Computed values

At the PBEsol ΔSCF on r2SCAN+rVV10 geometries level, an N atom (in H7HfIN3Si; bonded to 2 H and Hf; accepting an H bond from N; one of 2 alike) of the adsorbed product of the step Hf-N-H* + SiH2I2 → Hf-N-SiH2I* + HI (earlier: HfCl4 binds at N-H and loses Cl as HCl, then NH3 replaces the grafted group's Cl with NH2, releasing HCl (three times)) on (0001) surface of β-Si3N4 with NH2 and NH coverages of 6.0 and 6.0 nm⁻² (adsorbed at a surface density of 0.67 × 10¹⁴ per cm²) (remark: its lab check passed, but had no case like this; the product may have lower forms) shows a core-level N 1s binding energy (from the vacuum level of the adsorbate-free surface, calibrated to one measured line) of 400.87 eV and a core-level N 1s binding-energy shift (relative to the substrate's own line) of 0.32 eV. According to HSE06 ΔSCF on r2SCAN+rVV10 geometries, an N atom (in N2O; bonded to N, and to C of the surface) of reacted N2O (turned into CH3N2O (with CH3 from the slab, on Si)) on α-cristobalite SiO2(101) surface with 4.9 Si-CH3 groups per nm² (adsorbed at a surface density of 0.61 × 10¹⁴ per cm²) (remark: its lab check passed, but had no case like this; other products may be lower; less sure, as electrons probably drifted into a level that the hole pulls down) has a core-level N 1s binding energy (from the vacuum level of the adsorbate-free surface, calibrated to one measured line) of 405.87 eV.